{"formula": "IrZrP", "sg": "P2₁/m, #11", "xc": "DFT-HSE06", "computed E_gap [eV]": 0.0}
{"formula": "WCs₂Br₄F₂", "sg": "I4/mmm, #139", "xc": "r2SCAN+U+rVV10", "average volume per atom [Å³ per atom]": 32}
{"formula": "Sn₂PuCsBr₈", "sg": "P1̄, #2", "xc": "r2SCAN+rVV10", "magnitude of ms(Pu) with SOC [μ_B]": 4.62, "spin contribution to the total magnetic moment with SOC [μB per formula unit]": 4.85}
{"formula": "SrAgP2O7", "sg": "P21/c", "xc": "DFT-HSE06", "maximum absolute local magnetic moment on Ag (atomic-sphere integration) [μ_B]": 0.55}